We ran r2SCAN on lanthanum aluminum germanide (La3Al2Ge4) (space group #12) (remark: metallic, and in good metals electrons carry most of the heat) and found that its ratio of bulk modulus to shear modulus is 2.34, its longitudinal acoustic velocity is 4.25 km s⁻¹, its transverse sound velocity is 2.22 km s⁻¹, its mean sound speed is 2.48 km s⁻¹, its Debye temp. is 257 K and its minimum lattice contribution to the thermal conductivity is 0.58 W/m-K.

When the Sc-Ga-Sn compound Sc6GaSn2 (space group #189) is calculated with r2SCAN (remark: metallic, and in good metals electrons carry most of the heat), the ratio of bulk modulus to shear modulus is 1.62, the longitudinal acoustic velocity is 5.40 km s⁻¹, the transverse sound velocity is 3.14 km s⁻¹, the mean sound speed is 3.48 km s⁻¹, the Debye temp. is 364 K and the minimum lattice contribution to the thermal conductivity is 0.80 W/m-K.

When Pd2InF8 (space group C2/m) is calculated with r²SCAN+rVV10 (remark: metallic, and in good metals electrons carry most of the heat), the ratio of bulk modulus to shear modulus is 2.76, the longitudinal acoustic velocity is 3.91 km s⁻¹, the transverse sound velocity is 1.93 km s⁻¹, the mean sound speed is 2.17 km s⁻¹, the Debye temp. is 273 K and the minimum lattice contribution to the thermal conductivity is 0.77 W/m-K.

When SrAs2Se4 (space group #1) is calculated with r²SCAN+rVV10, the ratio of bulk modulus to shear modulus is 2.49, the longitudinal acoustic velocity is 2.73 km s⁻¹, the transverse sound velocity is 1.40 km s⁻¹, the mean sound speed is 1.56 km s⁻¹, the Debye temp. is 152 K and the minimum lattice contribution to the thermal conductivity is 0.33 W/m-K.

When vanadium tungsten manganese boride (VW2MnB4) (space group #25) is calculated with r2SCAN (remark: metallic, and in good metals electrons carry most of the heat), the ratio of bulk modulus to shear modulus is 1.40, the longitudinal acoustic velocity is 7.26 km s⁻¹, the transverse sound velocity is 4.39 km s⁻¹, the mean sound speed is 4.85 km s⁻¹, the Debye temp. is 679 K and the minimum lattice contribution to the thermal conductivity is 2.0 W/m-K.

We ran r2SCAN on strontium palladium phosphide (Sr2Pd6P) (space group #12) (remark: metallic, and in good metals electrons carry most of the heat) and found that its ratio of bulk modulus to shear modulus is 3.54, its longitudinal acoustic velocity is 4.11 km s⁻¹, its transverse sound velocity is 1.86 km s⁻¹, its mean sound speed is 2.10 km s⁻¹, its Debye temp. is 236 K and its minimum lattice contribution to the thermal conductivity is 0.62 W/m-K.

We ran r2SCAN on the Mo-Cr compound MoCr (space group #221) (remark: metallic, and in good metals electrons carry most of the heat) and found that its ratio of bulk modulus to shear modulus is 1.90, its longitudinal acoustic velocity is 6.52 km s⁻¹, its transverse sound velocity is 3.63 km s⁻¹, its mean sound speed is 4.04 km s⁻¹, its Debye temp. is 503 K and its minimum lattice contribution to the thermal conductivity is 1.3 W/m-K.

We ran r2SCAN on the U-Ni-Al compound UNi2Al3 (space group #191) (remark: metallic, and in good metals electrons carry most of the heat) and found that its ratio of bulk modulus to shear modulus is 1.39, its longitudinal acoustic velocity is 5.65 km s⁻¹, its transverse sound velocity is 3.43 km s⁻¹, its mean sound speed is 3.79 km s⁻¹, its Debye temp. is 451 K and its minimum lattice contribution to the thermal conductivity is 1.1 W/m-K.

We ran r2SCAN on Y6P5F (space group #12) (remark: metallic, and in good metals electrons carry most of the heat) and found that its ratio of bulk modulus to shear modulus is 1.52, its longitudinal acoustic velocity is 5.93 km s⁻¹, its transverse sound velocity is 3.51 km s⁻¹, its mean sound speed is 3.89 km s⁻¹, its Debye temp. is 413 K and its minimum lattice contribution to the thermal conductivity is 0.92 W/m-K.

We ran r2SCAN on Ca2Cu2HfS5 (space group C2/m) and found that its ratio of bulk modulus to shear modulus is 1.98, its longitudinal acoustic velocity is 4.80 km s⁻¹, its transverse sound velocity is 2.64 km s⁻¹, its mean sound speed is 2.94 km s⁻¹, its Debye temp. is 327 K and its minimum lattice contribution to the thermal conductivity is 0.78 W/m-K.

When YPdPtAu (space group Pmmm) is calculated with r2SCAN (remark: metallic, and in good metals electrons carry most of the heat), the ratio of bulk modulus to shear modulus is 2.83, the longitudinal acoustic velocity is 4.03 km s⁻¹, the transverse sound velocity is 1.98 km s⁻¹, the mean sound speed is 2.22 km s⁻¹, the Debye temp. is 253 K and the minimum lattice contribution to the thermal conductivity is 0.65 W/m-K.

When LaPdBi (space group F-43m) is calculated with r²SCAN+rVV10, the ratio of bulk modulus to shear modulus is 2.20, the longitudinal acoustic velocity is 3.73 km s⁻¹, the transverse sound velocity is 1.98 km s⁻¹, the mean sound speed is 2.22 km s⁻¹, the Debye temp. is 219 K and the minimum lattice contribution to the thermal conductivity is 0.47 W/m-K.